Computed values

tetragonal strontium orthosilicate (Sr₂SiO₄) [#139] was studied in PBEsol, where its volume equals 11.9 A^3/atom.